First-principles data

Task: estimate the transition-state theory on r2SCAN-D4//ωB97M-V result for the gas-phase reaction Ir(C5Me5)(C2H4)2 + NH3 → Ir(NH2)(C2H4)2 + C5Me5H (remark: not checked against measurements; the saddle lies below the separated products; the barrier from the reactants' complex may be much higher).
Answer: decadic logarithm of the rate per molecule (s⁻¹) at T = 200 °C with 100 Pa of the co-reactant -17.3, decadic logarithm of the rate per molecule (s⁻¹) at T = 300 °C with 100 Pa of the co-reactant -14.0 and decadic logarithm of the rate per molecule (s⁻¹) at T = 400 °C with 100 Pa of the co-reactant -11.7

Task: estimate the transition-state theory on rev-vdW-DF2//r2SCAN+rVV10 result for trimethoxy(propyl)silane adsorbed on amorphous Si3N4 with 4.3 NH2 and 4.3 NH per nm² (1.16 nm² cell, gas at 10 Pa) (remark: not checked against measurements; one patch of a glass that a learned potential made; the slab has a lower form).
Answer: lg θeq for molecular adsorption at 250 °C, with no reactions considered -8.6

Task: estimate the r2SCAN+rVV10 result for a top Zr atom (originally bonded to 6 F) carrying 1 CO on β-ZrF4(100) (1.54 nm² cell).
Answer: Bader charge on Zr 2.87 e, combined Bader charge of the ligands 0.06 e, outward displacement of the Zr atom 0.01 Å, bond length from the Zr atom to its nearest bonded surface atom 2.05 Å and number of surface bonds retained by the Zr atom 5

Q: What does PBE0-D3(BJ)//ωB97X-D3(BJ) give for Cl⁻ production by DEA to gas-phase Si(SiH3)Cl2 with Si(SiH3)Cl as the neutral fragment (remark: not checked against measurements)?
A: The thermochemical onset at 0 K is 0.21 eV.

Q: What does RPBE//r2SCAN+rVV10 give for the reaction toluidine → C7H8N* + H* (by C-H scission, on the surface's metal atoms; toluidine = p-toluidine) on clean TiN(100) surface (1.16 nm² cell) (remark: r2SCAN+rVV10 missed its lab check on barriers)?
A: The activation barrier from the adsorbed state is 1.57 eV and the transition-state energy relative to the separated reactants is 1.86 eV.

Task: estimate the ωB97M-V//r2SCAN+rVV10 result for the ligand transfer F* + HBr → Br* + HF, which hands Br to the added Al atom (originally bonded to 5 F) on α-AlF3(01-12) with one extra AlF3 formula unit (1.92 nm² cell) (remark: r2SCAN+rVV10 missed its lab check on barriers; the barrier may be largely the molecule's release from another site).
Answer: activation energy from the adsorbed state 1.56 eV, transition-state energy relative to the separated reactants 0.72 eV and reverse barrier from the adsorbed products 0.63 eV

Q: What does HSE06 on r2SCAN geometries give for an O atom (bonded to 3 Ga; 3.90 Å from the defect) at an O vacancy holding two H (charge +2; as one H on metal and a hydroxyl; the missing O was bonded to 3 Ga; nearest metals Ga at 1.8 Å, Ga at 1.9 Å, Ga at 2.2 Å, Ga at 3.4 Å and Ga at 3.7 Å) in amorphous Ga-Zn-O with Ga:Zn = 5:1 (remark: such values missed their lab check; a learned potential made the glass)?
A: The nuclear quadrupole coupling constant C_Q of ¹⁷O is 4.70 MHz.

Q: What does r2SCAN+rVV10 give for an F atom (bonded to Xe) of intact adsorbed XeF2 on bare α-Al2O3(0001) (coverage 0.73 per nm²) (remark: at best metastable, as a reacted form is lower)?
A: The bonded F–Xe distance is 1.95 Å and the height above the topmost non-hydrogen atom of the adsorbate-free surface is 3.2 Å.

Task: estimate the HSE06 on r2SCAN geometries result for S on C's site at the C core of the basal 30° Shockley partial in SiC [P63mc] (4H polytype, Burgers vector 1/3⟨1-100⟩, line along ⟨11-20⟩, glide plane (0001), core structure: glide set, with its core atoms paired along the line, one defect per 12.3 Å of line) (remark: not checked against measurements).
Answer: lowest-formation-energy charge state in the dislocation core, EF at midgap 0.00 e, most stable charge state in the bulk with the Fermi level at mid-gap 2 e, core-site defect level (+2/+1) above bulk Ev 0.71 eV, core-site defect level (+1/0) above bulk Ev 1.30 eV, ε(+2/+1) − E_VBM in the bulk 2.59 eV and ε(+1/0) − E_VBM in the bulk 2.80 eV

Q: What does DFT-r2SCAN give for an In atom (bonded to 5 O at 2.08 to 2.32 Å) in amorphous phase of In-Ga-Zn-O with 10:1:1 cation stoichiometry (defect-free, quenched sample 1) (remark: such values missed their lab check, which had only other elements; a learned potential made the glass)?
A: The C_Q (e²qQ/h) of ¹¹⁵In is -148 MHz and the EFG asymmetry parameter η is 0.81.

Q: What does DFT-r2SCAN give for substitutional Fe on the Zn site (FeZn) in ZnSe?
A: The iron Bader net charge at a total defect charge of +1 is 1.14 e, the iron Bader net charge at a total defect charge of 0 is 0.98 e and the iron Bader net charge at a total defect charge of -1 is 0.64 e.

Q: What does r2SCAN+rVV10 give for lanthanum and tantalum co-doped tetragonal-phase ZrO2 (P42/nmc), at 12.5% and 12.5% of cation sites, respectively (stress-free, one quasi-random Zr24La4Ta4O64 cell)?
A: The effective coordination number of lanthanum is 7.9, the mean bond distance of La to its bonded neighbours is 2.429 Å, the effective coordination number of zirconium is 6.7, the mean bond distance of Zr to its bonded neighbours is 2.158 Å, the effective coordination number of tantalum is 4.9 and the mean bond distance of Ta to its bonded neighbours is 1.948 Å.

Task: estimate the HSE06-D3(BJ)//r2SCAN+rVV10 result for the reaction O-H* + AlCl3 → O-AlCl2* + HCl (first ligand exchange) on SiO2(101) surface (α-cristobalite) bearing 4.9 OH/nm² as single silanols (1.63 nm² cell) (remark: not checked against measurements).
Answer: reactant adsorption energy (negative if bound) -1.77 eV, energy of reaction between isolated reactants and isolated products -1.35 eV, product-complex energy relative to the separated reactants (products adsorbed, not yet desorbed) -1.70 eV and energy needed to release the adsorbed product into the gas phase 0.36 eV

Q: What does DFT-PBEsol give for CdTe?
A: The a is 6.495 Å.
As measured, it has a = 6.477 Å (cubic).

Q: What does DFT-HSE06 give for a Si dangling bond (backed by two Ge and one Si) with B in place of the Si near the interface of HfO2/SiO2 on Si0.75Ge0.25(001) strained to Si (0.6 Å into the Si0.75Ge0.25 from interface 4, the lower (001) face of Si0.75Ge0.25 against SiO2) (remark: one site in one model; this method missed its lab check)?
A: The isotropic part of the 11B hyperfine tensor at the atom with the largest spin, charge state -1 is 67.2 MHz.

Q: What does r2SCAN-D4//ωB97X-D3(BJ) give for gaseous SiCl2(C2H4) (name: dichloro(ethylene)silicon) (remark: not checked against measurements)?
A: The IP_vert is 9.21 eV, the adiabatic ionization energy is 8.35 eV, the AEA with rearrangement upon electron attachment is 0.72 eV and the vertical photodetachment energy of the anion in its rearranged form is 2.46 eV.